{"formula": "Ca3SbBr2Cl", "sg": "P4/mmm", "xc": "r2SCAN+D3(BJ)", "electron effective mass m* [m_0]": 0.41}
{"formula": "Cd2Hg2SSe3", "sg": "Pm", "xc": "HISS", "electron effective mass m* [m_0]": 0.09}
{"formula": "CsLiMgO2", "sg": "C2/m", "xc": "DFT (PBEsol)", "electron effective mass m* [m_0]": 0.38}
{"formula": "MgZn2SSe2", "sg": "I-4m2", "xc": "DFT (PBEsol)", "electron effective mass m* [m_0]": 0.15}
{"formula": "Lu2TiO5", "sg": "C2/c", "xc": "AK13", "remark": "doubtful", "electron effective mass m* [m_0]": 4.14}
{"formula": "Rb5H4Cl", "sg": "Immm", "xc": "hybrid DFT (HSE06)", "electron effective mass m* [m_0]": 0.58}
{"formula": "Ba2NaAuO4", "sg": "P4/mmm", "xc": "hybrid DFT (HSE06)", "remark": "doubtful", "electron effective mass m* [m_0]": 0.68}
{"formula": "CsScSe2", "sg": "P-3m1", "xc": "DFT (PBEsol)", "electron effective mass m* [m_0]": 0.54}
{"formula": "ordered K1.5Na0.5HOCl", "sg": "Pm", "xc": "hybrid DFT (HSE06)", "electron effective mass m* [m_0]": 0.46}
{"formula": "GaBP2", "sg": "P-4m2", "xc": "optPBE-vdW", "electron effective mass m* [m_0]": 0.26}
{"formula": "NaMgCuSe2", "sg": "P2/c", "xc": "hybrid DFT (HSE06)", "electron effective mass m* [m_0]": 0.32}
{"formula": "ordered Cd0.5Zn0.5Se0.75Te0.25", "sg": "Pm", "xc": "DFT (PBEsol)", "electron effective mass m* [m_0]": 0.07}
{"formula": "Y2Sc3N5", "sg": "R3m", "xc": "optPBE-vdW", "remark": "doubtful", "electron effective mass m* [m_0]": 0.93}
{"formula": "RbMgZnBO3Br2", "sg": "R3", "xc": "mBEEF", "electron effective mass m* [m_0]": 0.48}
{"formula": "ScZn3InO6", "sg": "R3m", "xc": "DFT (PBEsol)", "electron effective mass m* [m_0]": 0.22}
{"formula": "Sr2TeI2", "sg": "R-3m", "xc": "r2SCAN+rVV10", "electron effective mass m* [m_0]": 0.62}